First-principles data

Formula; Space group; System; Method; Remark; Result
tetragonal CuNiS2; No. 115; -; rev-vdW-DF2; -; density of states within about 0.4 eV of the Fermi energy 1.021 states/eV per atom
4Hb-TaS2; P63/mmc; -2.25% biaxial strain in the (11-20) plane, other dimensions held; r2SCAN; -; density of states within about 0.4 eV of the Fermi energy 0.488 states/eV per atom
rhombohedral O12Sc6Ta; No. 148; -; r2SCAN; doubtful: the average over energy may be far from the value at the Fermi level itself, and can even change the other way; density of states within about 0.4 eV of the Fermi energy 0.584 states/eV per atom
Ti4Mo4C3N; I4mm; -; HSE06; -; density of states within about 0.4 eV of the Fermi energy 0.247 states/eV per atom
cubic In8Ni3Pd; No. 221; -; SCAN; doubtful; density of states within about 0.4 eV of the Fermi energy 0.385 states/eV per atom
hexagonal Ba2Ga3Si; No. 191; -3% equibiaxial strain in (11-20), other strain components zero; rSCAN; -; density of states within about 0.4 eV of the Fermi energy 0.444 states/eV per atom
monoclinic As6CdGe3Zn2; No. 5; -; PBEsol; -; density of states within about 0.4 eV of the Fermi energy 0.134 states/eV per atom
orthorhombic CrCu5; No. 65; -; PBEsol; doubtful: it relaxed to a cell whose proportions differ from the given one's by over 8%; "density of states within about 0.4 eV of the Fermi energy 0.483 states/eV per atom; isotropic shear modulus μ (Hill approximation) 57.95 GPa; aggregate Young's modulus Y (VRH) 154.5 GPa; highest zone-center phonon frequency of the computed cell 270.7 cm-1; maximum site-projected spin moment 3.121 μ_B; ν_H 0.333"
orthorhombic CoIn4IrSr2; No. 38; -; PBEsol; -; "density of states within about 0.4 eV of the Fermi energy 0.716 states/eV per atom; isotropic shear modulus μ (Hill approximation) 28.97 GPa; aggregate Young's modulus Y (VRH) 74.49 GPa; highest zone-center phonon frequency of the computed cell 174.8 cm-1; alloy formation enthalpy from the Cmcm parent compounds SrIrIn2 and SrCoIn2 4.788 meV per atom; ν_H 0.286"
tetragonal Hg2InY3; No. 123; -; r2SCAN; -; "density of states within about 0.4 eV of the Fermi energy 0.716 states/eV per atom; highest zone-center phonon frequency of the computed cell 170.8 cm-1"
triclinic nickel trialuminide (NiAl3); No. 2; -; LDA; -; density of states within about 0.4 eV of the Fermi energy 0.441 states/eV per atom
HfNi2Ga; Immm; -; r2SCAN; -; "density of states within about 0.4 eV of the Fermi energy 0.623 states/eV per atom; highest zone-center phonon frequency of the computed cell 205.2 cm-1"
tetragonal KSe8; No. 119; -; r2SCAN; -; "density of states within about 0.4 eV of the Fermi energy 0.417 states/eV per atom; highest zone-center phonon frequency of the computed cell 338.9 cm-1"
tetragonal AgAuIr2Sn8; No. 139; +2.25% shear deformation between [001] and [100]; vdW-DF-cx; -; density of states within about 0.4 eV of the Fermi energy 0.443 states/eV per atom
tetragonal GeNbNi; No. 129; -; TM; -; density of states within about 0.4 eV of the Fermi energy 0.733 states/eV per atom
tetragonal NbSi4W; No. 129; -; r2SCAN-L; -; density of states within about 0.4 eV of the Fermi energy 0.235 states/eV per atom
orthorhombic AgGaSc; No. 63; -; r2SCAN; -; density of states within about 0.4 eV of the Fermi energy 0.627 states/eV per atom
Li3Cu2; Fmmm; -; BEEF-vdW; -; density of states within about 0.4 eV of the Fermi energy 0.360 states/eV per atom
monoclinic Al3C3Ta5Zr; No. 8; -; HSE03; -; "density of states within about 0.4 eV of the Fermi energy 0.247 states/eV per atom; alloy formation enthalpy from the R3m parent compounds Zr2AlC and Ta2AlC -13.72 meV per atom"
hexagonal Ag3Al2Sr; No. 191; -; HSE06; doubtful; density of states within about 0.4 eV of the Fermi energy 0.366 states/eV per atom
tetragonal CdGeRu3Si; No. 139; at the lattice parameters of Ru3ZnSiGe; r2SCAN; -; density of states within about 0.4 eV of the Fermi energy 0.517 states/eV per atom
HfZrPtTeS5; Cm; -; rVV10; -; "density of states within about 0.4 eV of the Fermi energy 0.357 states/eV per atom; alloy formation enthalpy from the Cm parent compounds HfZrPtS6 and HfZrPtTe6 10.29 meV per atom"
trigonal C6NbSi5; No. 156; -; LDA; -; density of states within about 0.4 eV of the Fermi energy 0.227 states/eV per atom
EuNiZnAl2; Fmm2; -; WC; -; "density of states within about 0.4 eV of the Fermi energy 1.662 states/eV per atom; spin polarization near E_F 64.09 %; maximum site-projected spin moment 6.593 μ_B"